| crystal | symmetry | theory | D(E) averaged from about 0.4 eV below to about 0.4 eV above E_F [states/eV per atom] | Hill shear modulus [GPa] | polycrystalline Young's modulus (Hill) [GPa] | C11 [GPa] | C12 [GPa] | C44 [GPa] |
|---|---|---|---|---|---|---|---|---|
| Y6InBiC2 | No. 225 | HSE12 | 0.369 | 67.29 | 159.5 | 183.8 | 34.62 | 62.83 |